Calculated properties

According to CHGNet 0.3.0 (machine-learned potential), O6PbSb2 (11-20) (P-31m) (5.4 Å thick film) has a surface energy γ of 0.66 J m-2.
At the PBEsol+D3(BJ) level, tetragonal GeS2 (110) (I-42d) (13.8 Å thick film) shows an ionisation energy of 6.64 eV.
At the PBE+D3(BJ) level, Sb substituting for W (site 2 of 2) in NbW2MoSe8 (P3m1) (1 in 8) shows a substitution energy of 4.28 eV.
At the HSE06@PBE level, C2SiZr (10-10) (P6_3mc) (14.2 Å thick film) shows an electron affinity of 2.81 eV.
At the LDA level, hcp Ag (P63/mmc) shows an electronic DOS in a window of about ±0.2 eV centered on the Fermi energy of 0.293 states/eV per atom.
At the PBE level, a neutral oxygen vacancy (site 2 of 3) in GeO6Si2 (C2) (pure-element reservoirs, 36-atom supercell) (remark: doubtful) shows a defect formation enthalpy ΔHf of 5.33 eV.
According to PBEsol, nitrogen on the oxygen site (next to 1 Si and 1 Ti) in O4SiTi (P321) (x_N = 4.17%) has a unit-cell parameter a of 5.271 Å, a lattice parameter c of 9.348 Å, an average distance from the dopant site to its 2 nearest neighbors of 1.791 Å and a volumetric strain based on volume per atom of 0.389 %.
According to HSE06, zinc-blende HgSe (110) (13.0 Å thick film) has an ionisation energy of 5.76 eV. Experimentally, HgSe (F-43m) has an ionisation energy of 5.8 eV (photoelectric threshold).
According to r2SCAN, AlO6ScY2 (11-20) (P-6m2) (5.3 Å thick film) has an ionisation energy of 5.05 eV.
At the PBE+D3 level, a 2D sheet of BiSb3Te6 (Cm) (1 ML) shows an electron affinity of 4.20 eV.
According to PBE, Ni3Pd2 (110) (I4/mmm) (5.7 Å thick film) has an electronic DOS in a window of about ±0.2 eV centered on the Fermi energy of 1.692 states/eV per atom, a degree of spin polarisation around EF of -72.19 % and a largest on-site spin moment of 0.838 Bohr magnetons.
At the PBE level, Au4MnSc (010) (C2/m) (3.6 Å thick film) shows a surface energy γ of 1.19 J m-2.